Computed values

LaCu2BiO2Te2 [Cmm2], Cmm2 order; SevenNet-0 (machine-learned potential); ΔEf: -1.26 eV per atom
C6F8O4 [P-1]; rVV10; ΔEf: -1.33 eV per atom
Bi2Ge3S3Te3 [R3m]; r²SCAN+SOC (remark: doubtful: it includes the strain energy of another functional's geometry); ΔEf: -0.08 eV per atom
Nb2Co2GaBi [I-42d]; LDA (remark: doubtful: it includes the strain energy of another functional's geometry); ΔEf: -0.29 eV per atom
Ga7Bi3As2Sb2 [R3m]; WC (remark: doubtful: it includes the strain energy of another functional's geometry); ΔEf: -0.06 eV per atom
Ta2GaGe [P63/mmc]; r²SCAN; ΔEf: 0.05 eV per atom
Cu9InSn2 [P4/mmm]; GGA-PBEsol; ΔEf: 0.00 eV per atom
HgPb4SSe4 [I4/m]; GGA-PBEsol; ΔEf: -0.43 eV per atom
Ag10Au2In3Bi [Pmmm]; GGA-PBEsol; ΔEf: -0.04 eV per atom
YScGa2N4 [I-4m2]; r²SCAN; ΔEf: -1.05 eV per atom
Sc2MnIr2NiAl2 [P-4m2]; LDA (remark: doubtful: it includes the strain energy of another functional's geometry); ΔEf: -0.70 eV per atom
LuB2C2 [P4/mbm]; optB88-vdW (remark: doubtful: it includes the strain energy of another functional's geometry); ΔEf: -0.50 eV per atom